DFT results

compound	space group	method	volume [Å3/atom]
GeSiSn₂	Pm	DFT (LDA)	26.5